## C17H16ClN2O2P (P-1)
r2SCAN+rVV10 results
average volume per atom: 10.2 Å3/atom

## B1 Cu1 Se2 (C2/m)
DFT-r2SCAN results
stiffness matrix element C44: 11.0 GPa
stiffness matrix element C55: 33.0 GPa
stiffness matrix element C66: 25.4 GPa
stiffness matrix element C15: -17.6 GPa
stiffness matrix element C25: -11.6 GPa
stiffness matrix element C35: -11.9 GPa

## Ba6 Bi1 P3 (P21/m)
r2SCAN+rVV10 results
dE_g/dP: -62.5 meV/GPa
theoretical band gap volume deformation potential: 1.81 eV
theoretical rate of change of the minimum vertical gap with the natural logarithm of volume: 1.81 eV
incompressibility K: 28.9 GPa

## half-doped lanthanum strontium manganite (SrLaMn2O6) (Imm2)
r2SCAN+U results
⟨V_Bader⟩(Sr): 14.9 Å³
⟨V_Bader⟩(La): 17.3 Å³
⟨V_Bader⟩(Mn): 6.9 Å³
⟨V_Bader⟩(O): 11.5 Å³